According to HSE06 ΔSCF on r2SCAN+rVV10 geometries, a surface Hf atom (bonded to 6 O, and to N of the adsorbate; 3.2 Å below the adsorbate-free surface's top heavy atom) beside intact adsorbed MeNH2 on amorphous HfO2 bearing 6.7 OH groups per square nanometer (coverage 0.84 per nm²) (remark: its lab check passed, but had no case like this; one small patch, and a learned potential made the glass; less sure for a transition metal in a compound) has a Hf 4f7/2 relative binding energy (substrate line set to zero) of 0.23 eV.